DFT results

crystal	symmetry	system	theory	remark	result
uncovered (111) face of platinum	-	surface Pt atom (bonded to 9 Pt, and to Si of the adsorbate; 0.1 Å above the adsorbate-free surface's top heavy atom; one of 2 alike) beside reacted SiH3(NiPr2) (split into C6H14NSi (on Pt) and 3 × H (on Pt)), surface concentration Γ = 0.94 nm⁻²	r²SCAN ΔSCF on r²SCAN+rVV10 geometries	its lab check passed, but had no case like this; other products may be lower	BE(Pt 4f7/2) relative to the Fermi edge with single-line experimental calibration 71.37 eV; XPS chemical shift of Pt 4f7/2 from the substrate component 0.31 eV; Pt 4f7/2 initial-state shift vs. the substrate line -0.10 eV; relaxation contribution to the Pt 4f7/2 chemical shift with respect to the substrate peak 0.41 eV
hexagonal lanthanum oxide	No. 164	Al–N complex (AlLa–NO), lowest-energy configuration for each charge state	r²SCAN	not checked against measurements	V_rel (q = +2, E_F = VBM) -0.3 Å³; relaxation volume of the defect with charge +2, electron chemical potential at the CBM 0.3 Å³
monoclinic zirconia	-	Al–Hf complex (AlZr–HfZr), charge -1, atom: O with 1 Al at 1.86 Å, 1 Zr at 2.03 Å and 1 Hf at 2.14 Å, 1.9 Å from the defect	HSE06 ΔSCF on r²SCAN geometries	such values missed their lab check	O 1s binding energy shift with respect to the corresponding site in the pristine bulk -0.25 eV; O 1s BE shift referenced to the mean over O sites in the pristine host -0.50 eV
As dangling bond (backed by three Ga) near the interface of HfO2 on GaAs(110)	-	1.2 Å into the GaAs from interface 2, the lower (110) face of GaAs against HfO2, total charge 0, reaction: As• + H2 → As-H + H	r²SCAN+rVV10	one path at one site in one model; not checked against measurements	reaction energy for infinitely separated reactants and products 1.64 eV
monoclinic hafnium oxide	No. 14	Nb–Si complex (NbHf–SiHf), charge -2, spin 1/2, about C1 symmetry, nucleus: Nb with 7 O at 2.09 to 2.30 Å, part of the defect and with the most spin	r²SCAN on HSE06 geometries	may be spin-contaminated	Voronoi spin population of the atom 1.454 electrons
the gas-phase dissociative ionization e⁻ + TaCl(NMe2) → TaCl + NMe2⁺ (rearranged) + 2 e⁻	-	-	r²SCAN-D4//ωB97X-D3(BJ)	not checked against measurements; a ground state's spin is unsure	reaction threshold energy from thermochemistry at 0 K 10.43 eV
[WO2(C7H4O3)(OH)(H2O)]⁻ anion in water	-	distorted octahedral, singlet, ligand bound by 1 carboxyl O and 1 phenolic O; ligand, in any protonation state: salicylate	B3LYP-D4/C-PCM with no outer waters	-	harmonic frequency of the highest-energy normal mode 3834 cm⁻¹
transfer of one hydrogen atom from (CH3)2NNH2* to the surface, leaving CH3N(CH2)NH2*, on Ir(111) initially covered with 1.9 EtCp groups/nm²	-	supercell area of 1.61 nm²	r²SCAN+rVV10//rev-vdW-DF2	the same calculation in rev-vdW-DF2 missed its lab check on clean surfaces' barriers; the clean surface's cell may differ in width	ΔE_TS relative to the clean surface (gas-phase reference for both) 0.67 eV